Simulation summary

1. SrAu2Ga2Sn (space group P-3m1, no. 164): r²SCAN width of the photon-energy range with hyperbolic dispersion 0.00 eV, mean imaginary part of the interband dielectric function from 800 to 2500 nm 37
2. Pd2PtSn4 (space group R-3m): r²SCAN mean Bader charge on palladium atoms -0.69 e, mean Bader charge on platinum atoms -1.01 e, mean Bader charge on tin atoms 0.60 e
3. LiBiO3 (space group Pccn): r²SCAN bulk elastic modulus 99 GPa
4. La4IrGa3 (space group Pmm2, no. 25): r²SCAN n(La 5d) per atom summed over filled states 2.1, barycentre of the filled part of the La 5d band referenced to the Fermi energy -1.71 eV, n(La 4f) per atom summed over filled states 0.1, barycentre of the filled part of the La 4f band referenced to the Fermi energy -1.32 eV, n(Ir 5d) per atom summed over filled states 8.0, barycentre of the filled part of the Ir 5d band referenced to the Fermi energy -2.48 eV